Computed values

formula  space group  method  remark  mixing energy relative to PbF<sub>3</sub> and PbCl<sub>3</sub> in the Fm-3m structure [meV/atom]
tetragonal Cl1 F5 Pb2  I4mm, No. 107  PET-MAD-S 1.6 (machine-learned potential)  doubtful: the cell and its end members may not have kept one structure  1.039